Simulation summary

formula & symmetry & system & method & c lattice constant [Å] & crystallographic density D$_x$ [g/cm^3] & average nearest-neighbour interatomic distance [Å] & minimum distance from Bi to its nearest neighbors [Å] & longest Bi bond length in the first coordination shell [Å] & strain perpendicular to the (001) plane [%] \\
\hline
rhombohedral Bi$_3$InS$_3$Se$_3$ & R3m & +2% (001) biaxial strain & PBE+D3(BJ) & 54.10 & 6.749 & 2.805 & 2.750 & 3.077 & -2.252 \\